Calculations on a Zn atom (neighbours O at 1.88, 1.96, 2.00 and 2.00 Å; nearest metal In at 3.07 Å; 2.68 Å from the defect) at interstitial H (charge 0; as H on metal; nearest metals Zn at 1.8 Å, Ga at 2.0 Å, Zn at 2.7 Å, In at 3.1 Å and Ga at 3.1 Å) in amorphous InGaZnO4 (cooled at 270 K/ps) with r²SCAN (remark: a learned potential made the glass; the structure isn't a minimum in HSE06; this form is never the stable one in HSE06) yield a s-orbital spin population in the atom's PAW sphere of -0.002 electrons, a l = 1 projected spin population in the atom's PAW augmentation sphere of -0.002 electrons and a spin-up minus spin-down d occupation in the atom's PAW sphere of 0.001 electrons.